First-principles data

Task: estimate the PET-OMAD-S (machine-learned potential) result for trigonal ZrWC in P3m1.
Answer: bulk modulus B 212 GPa

Q: What does PBEsol give for hexagonal CoCu in P$\bar{6}$m2 (+1.5% biaxial strain in the (10-10) plane)?
A: The V/N is 11 Å3/atom.

Task: estimate the optB88-vdW result for Al3B3N4As2 in P3m1.
Answer: DOS near E$_{F}$ (about ±0.4 eV) 0.128 states/eV per atom

Q: What does GW (G0W0 from PBE) give for Sn2GeSe6 in P-31m?
A: The theoretical direct gap E$_{g}$,dir is 1.240 eV.

Task: estimate the LDA result for monoclinic GeSn$_{2}$N$_{4}$ in P2$_{1}$/m (remark: doubtful).
Answer: hole conductivity effective mass (directional harmonic mean) 6.748 mₑ

Q: What does PET-OMat-S (machine-learned potential) give for a two-dimensional crystal of WNbS$_{2}$Te$_{2}$?
A: The enthalpy of formation is -0.6 eV atom⁻¹.

Q: What does PBE give for cubic BaCaFeNbO$_{6}$ in F$\bar{4}$3m (on the lattice of SrCaFeNbO6) (remark: doubtful)?
A: The magnetic moment per atom is 0.5 Bohr magnetons per atom.

Q: What does WC give for orthorhombic GeSn$_{3}$O$_{8}$ in Immm (remark: doubtful: the gap is so narrow that the bands may be inverted)?
A: The average electron effective mass is 0.14 mₑ.

Task: estimate the PBEsol result for WTaZrC3 in P-3m1, #164 (under uniaxial strain of -0.8% in the [1-100] direction).
Answer: lattice parameter along the a axis 3.147 Å, c-axis length 15.53 Å, mass per unit volume 12.21 g/cm3, mean distance to the closest neighbouring atom 2.214 Å, shortest Ta–X distance (X in the first shell) 2.216 Å and first-shell Ta bond distance (max.) 2.232 Å

Task: estimate the vdW-DF-cx result for rhombohedral Ti$_{5}$W$_{3}$C$_{4}$ in R3m.
Answer: DOS near E$_{F}$ (about ±0.4 eV) 0.667 states/eV per atom

Q: What does PBE+rVV10L give for hexagonal WZrS$_{4}$ in P$\bar{6}$m2 (remark: doubtful)?
A: The DOS near E$_{F}$ (about ±0.2 eV) is 0.187 states/eV per atom.

Task: estimate the LDA result for tetragonal PbCuO$_{2}$ in P4/nmm (+1.6% biaxial strain in the (001) plane, other dimensions held).
Answer: DOS near E$_{F}$ (about ±0.2 eV) 0.287 states/eV per atom, ΔE vs. the undeformed cell 6.751 meV atom⁻¹ and mean in-plane stress (negative in compression) 4.394 GPa